HfZrO2Se2 in R3, rhombohedral (gap: HSE06, wavelength: 589, thickness: 500) was studied in an independent-particle absorption spectrum with spin-orbit coupling (r²SCAN, with HSE06's shift), where its theoretical blueshift of the optical absorption onset from the electronic band gap, spin–orbit effects included equals 0.55 eV, its refractive index at 589 nm including spin-orbit coupling equals 2.89 and its optical birefringence at λ = 589 nm with spin-orbit interaction equals 0.000.

Within an independent-particle absorption spectrum with spin-orbit coupling (r²SCAN, with HSE06's shift), NaCuS in P6_3/mmc, hexagonal (gap: HSE06, wavelength: 589, thickness: 500) is found to have a theoretical blueshift of the optical absorption onset from the electronic band gap, spin–orbit effects included of 0.04 eV, a refractive index at 589 nm including spin-orbit coupling of 2.52 and an optical birefringence at λ = 589 nm with spin-orbit interaction of 0.504.